Simulation summary

crystal	space group	case	method	result
SrHf3N4	P63/mmc	neutral N(i) center, 48-atom host supercell	PBEsol	N(E) within ~0.4 eV of EF 0.221 states/eV per atom
Ba2SrCr2O8	R3m	-	r2SCAN	N(E) within ~0.4 eV of EF 0.390 states/eV per atom; spin polarization near EF 100 %; maximum atom-resolved spin moment 0.909 μ_B